[LDA] NaLiTaNbO₆ [R3]: bulk modulus = 135 GPa
[PET-OMat-S (machine-learned potential)] Cd₄TeSSe₂ [Pm]: energy of mixing from Cd2SSe and Cd2TeSe in the R3m structure = 9.098 meV/atom
[GGA-PBE] ScInAlN3 [P3m1] (remark: doubtful: it includes the strain energy of another functional's geometry): formation energy = -1.00 eV per atom
[MACE-MPA-0 (machine-learned potential)] Sr₂ZnN₂ [I4/mmm], silver incorporated on the zinc sublattice, sublattice concentration 1/5: substitution energy = 1.06 eV
[GGA-PBEsol] TaPO5, (100) film, about 10 Å thick (on the ordered crystal's own axes), with Se for the outermost O: mean distance to the nearest neighbour = 1.700 Å, height between the outermost atoms = 10.42 Å, distance from a replaced site to the nearest atom of the rest of the film = 2.074 Å
[PET-OMAD-S (machine-learned potential)] Ti₂VCN₂ [P3̄m1]: elastic constant C44 = 189.8 GPa, Poisson's ratio (Hill average) = 0.252, longitudinal speed of sound in a polycrystal = 9.423 km/s, transverse speed of sound in a polycrystal = 5.428 km/s, elastic Debye temperature = 857.0 K
[r²SCAN] YNi₂Si₂ (1 0 0) surface [I4/mmm], d_slab = 4.0 Å: density of states within about 0.2 eV of the Fermi level = 0.727 states/eV per atom
[rev-vdW-DF2] WHfSTe₃ [P3m1], tantalum incorporated on the hafnium sublattice, sublattice concentration 1/4 (remark: doubtful): lattice constant c = 13.67 Å
[PET-OMAD-S (machine-learned potential)] TiAlC2 [R-3m], (10-10) surface, 5.3 Å film: surface energy = 2.37 J/m²
[LDA] antimony (Sb), (101̄1) slab, with a thickness of about 11 Å (remark: doubtful: a label or description may not fit the structure that was computed): work function = 4.78 eV
[r²SCAN] Hf₃Ti₂N₅ [C2/m], oxygen incorporated on the nitrogen sublattice (site 1 of 3), sublattice concentration 1/15: density of states within about 0.4 eV of the Fermi level = 0.391 states/eV per atom
[r²SCAN] Ba₂SrHf₃O₉ [Cmmm], chlorine incorporated on the oxygen sublattice (site 4 of 4), sublattice concentration 1/18 (remark: doubtful: it includes the strain energy of another functional's geometry): substitution energy = 5.02 eV